HgPt3S4 (mercury platinum sulfide) in P21/c, No. 14 by r²SCAN+rVV10 → volume per atom 19.6 Å3/atom
ordered Mg0.5Zn0.5O in P3m1, No. 156, temperature: 300 by r²SCAN → r2SCAN-BTE phonon thermal conductivity at 300 K, maximised over all directions 51.11 W/m-K, mean κ_lat at 300 K with no phonon–isotope scattering (r2SCAN phonon BTE) 50.06 W/m-K, four-phonon (4ph) share of scattering among the phonons responsible for heat transport at 300 K from the Peierls–Boltzmann equation in r2SCAN 6.7 %, thermal-conductivity-weighted median phonon mean free path at 300 K from r2SCAN BTE calculations 80.0 nm, r2SCAN phonon thermal conductivity in the a direction at 300 K from Boltzmann transport theory 51.11 W/m-K, BTE-calculated b-direction phonon thermal conductivity κ_ph at 300 K in r2SCAN 51.11 W/m-K
V3O7 in I4/mmm by r²SCAN+DMFT at 600 K (remark: with mostly assumed scattering) → paramagnetic-state electron thermal conductivity at 600 K from dynamical mean-field theory 2.7 W/m-K, paramagnetic-state power factor at 600 K from dynamical mean-field theory 1.2 μW/(cm K²)
Ag2HgGeTe2S2 in C2, No. 5 by G0W0@r²SCAN, with spin-orbit coupling where it matters, at 300 K → conduction-band density of states mass from G₀W₀ 0.12 m_0
zinc germanium phosphide in Pna21, No. 33, temperature: 300 by r²SCAN → r2SCAN-BTE phonon thermal conductivity at 300 K, maximised over all directions 39.22 W/m-K, mean κ_lat at 300 K with no phonon–isotope scattering (r2SCAN phonon BTE) 41.31 W/m-K, four-phonon (4ph) share of scattering among the phonons responsible for heat transport at 300 K from the Peierls–Boltzmann equation in r2SCAN 8.8 %, thermal-conductivity-weighted median phonon mean free path at 300 K from r2SCAN BTE calculations 540.1 nm, r2SCAN phonon thermal conductivity in the a direction at 300 K from Boltzmann transport theory 39.22 W/m-K, BTE-calculated b-direction phonon thermal conductivity κ_ph at 300 K in r2SCAN 37.42 W/m-K; vs experiment: ZnGeP2 (I-42d): thermal conductivity 35 W/(m K) (single crystal, in the basal plane)
Ra2TiSnO6 (radium titanium tin oxide) in Fm-3m, No. 225 by HSE06 → volume per atom 13.8 Å3/atom
6H-Ba3Cr2MoO9 by r²SCAN+U → volume per atom 13.1 Å3/atom
Ta9Ir8AuIn2Sn7 in I-4m2, No. 119 by HSE06 → calculated electronic band gap 1.36 eV